Task: estimate the r²SCAN result for trigonal hafnium dioxide (HfO2) [P-31m, #162].
Answer: total magnetic moment per atom 0.00 μB/atom

Q: What does r²SCAN give for orthorhombic Mn2NF [Cmmm, #65]?
A: The total magnetic moment per atom is 0.01 μB/atom.

Task: estimate the r²SCAN result for VMn2GeC [Cmcm].
Answer: total magnetic moment per atom 0.99 μB/atom

Task: estimate the r²SCAN result for trigonal Ti5Mn4 [P-31m, #162].
Answer: total magnetic moment per atom 0.43 μB/atom